Calculated properties

alpha-trizinc divanadate, W dopant on a Zn site (W_Zn) (site 2 of 2), 1/6 substitution by r2SCAN meta-GGA → substitution energy 1.53 eV
Cd1 O3 Pb1 (10-11) [No. 148], 9.3 Å slab by HSE06 hybrid DFT → mean distance to the nearest neighbour 2.104 Å, distance between the film's outermost nuclei 8.790 Å, shortest distance between two atoms 2.025 Å
Cl6 In1 Mg1 V1 (11-20) [No. 149], 12.6 Å slab by HSE06 hybrid DFT → electron affinity 5.02 eV
SrPd2InSi [P4/nmm], (100) surface, 6.5 Å film by DFT (PBEsol) → work function 3.74 eV
Hf2 Ir3 Mg1 (101) [No. 123], 6.0 Å slab by r2SCAN+SOC → density of states within about 0.2 eV of the Fermi level 0.564 states/eV per atom
S7 Se1 Sn3 Ti1 [No. 6] by HSE06+D3 → lattice constant a 6.059 Å, lattice constant b 3.604 Å, lattice constant c 12.59 Å, density 4.271 g/cm³, mean distance to the nearest neighbour 2.513 Å, β of the conventional cell 90.82 °
Se1 Te1 Tl1 Y1 [No. 187] by HSE06 hybrid DFT → lattice constant a 4.286 Å, lattice constant c 16.05 Å, density 6.499 g/cm³, mean distance to the nearest neighbour 3.070 Å, shortest distance between two atoms 2.898 Å
Ga1 Mg14 Mn1 [No. 187], neutral Mn on the Mg site (Mn_Mg) (next to 2 Ga and 10 Mg), 48-atom supercell by rMS-RPBEl → density of states within about 0.4 eV of the Fermi level 0.431 states/eV per atom, spin polarisation near the Fermi level -25.15 %, net spin moment of the cell 16.04 μB, largest spin moment on one atom 4.052 μB
orthorhombic tungsten diphosphide by optB86b-vdW → density of states within about 0.4 eV of the Fermi level 0.184 states/eV per atom
Hf2 S10 Ti1 V2 [No. 164], neutral vacant S site (Va_S) (site 2 of 5), 45-atom supercell by HSE06 hybrid DFT → density of states within about 0.4 eV of the Fermi level 0.137 states/eV per atom, spin polarisation near the Fermi level 95.24 %, net spin moment of the cell 8 μB, largest spin moment on one atom 1.174 μB
NaLuO2 [R-3m] by r2SCAN+rVV10 → volume 12.9 Å³/atom
Mg1 Se3 Te1 Zn3 (11-20) [No. 156], 6.2 Å slab by HISS → electron affinity 3.09 eV
Al4 Ir2 Rh1 Ti1 (11-20) [No. 166], 10.7 Å slab by DFT (PBEsol) (remark: not the ground state) → density of states within about 0.2 eV of the Fermi level 0.579 states/eV per atom, spin polarisation near the Fermi level 16.65 %, largest spin moment on one atom 0.813 μB
Al2 As3 In1 (010) [No. 31], 12.4 Å slab by DFT (PBEsol) → surface energy 0.57 J/m2
Y6Al2C [Fm-3m], (111) surface, 22.1 Å film by HISS → calculated band gap 0.00 eV
W2Mo3S4Se6 [Cm], sheet, 2 layers by HSE06+D3(BJ) (remark: doubtful) → electron affinity 3.85 eV
O4 Ti1 V1 [No. 20] by r2SCAN meta-GGA → net magnetic moment 0.17 μB/atom
Co4 Ir1 Pt1 (10-10) [No. 164], 6.8 Å slab by r2SCAN meta-GGA → surface energy 2.29 J/m2
Hg2ZnSTe2 [P3m1], (11-20) surface, 4.4 Å film by DFT (PBEsol) → ionization energy 5.34 eV
Ag6 Al6 La2 Y1 [No. 69] by HSE06 hybrid DFT → calculated band gap 0.00 eV
Ge1 Si2 Sn3 [No. 8], neutral Ge on the Sn site (Ge_Sn) (next to 1 Ge and 3 Sn), vs. pure elements, 36 atoms/cell by AM05 (remark: doubtful: it includes the strain energy of another functional's geometry) → formation energy -0.02 eV
YAu2Al3 [P6/mmm], neutral Au interstitial, 54-atom cell by HSE06 hybrid DFT (remark: doubtful) → density of states within about 0.4 eV of the Fermi level 0.224 states/eV per atom
P1 Pd1 Pt1 Te3 [No. 12] by r2SCAN-L (remark: doubtful: it includes the strain energy of another functional's geometry) → energy of mixing from Pd2PTe3 and Pt2PTe3 in the P-3m1 structure 5.086 meV/atom
MgLa2GeO6 [R-3], Nb substituting for La, 1 in 8 by SevenNet-0 (machine-learned potential) → substitution energy 5.49 eV
Ca2 Ir3 Ru1 Si4 [No. 115], Ni dopant on a Ru site (Ni_Ru), 1/4 substitution by DFT (PBEsol) → density of states within about 0.4 eV of the Fermi level 0.470 states/eV per atom
ordered LaGa0.5Al2.5 [No. 38], Si dopant on a Ga site (Si_Ga), 1/4 substitution by r2SCAN+SOC → density of states within about 0.4 eV of the Fermi level 0.294 states/eV per atom
Co2 Fe1 Ni1 [No. 160] by BEEF-vdW → net magnetic moment 1.60 μB/atom
Co3 Cr1 [No. 194] by DFT (PBEsol) (remark: doubtful) → density of states within about 0.4 eV of the Fermi level 1.073 states/eV per atom, spin polarisation near the Fermi level -10.39 %, largest spin moment on one atom 0.803 μB
Bi2 S2 Te1 [No. 160], two-dimensional (2D) nanosheet, 1-layer slab by DFT-LDA → calculated band gap 0.99 eV
Pd7 Ti3 (100) [No. 12], 13.7 Å slab by HSE06 hybrid DFT → calculated band gap 0.00 eV
Co3 Fe1 Pd2 [No. 156] by DFT (PBEsol) → formation energy 0.09 eV/atom
ordered InSe0.75S0.25 [No. 25], neutral Li in an interstitial position (Li_i), vs. pure elements, 32 atoms/cell by rev-vdW-DF2 (remark: doubtful: it includes the strain energy of another functional's geometry) → formation energy -0.73 eV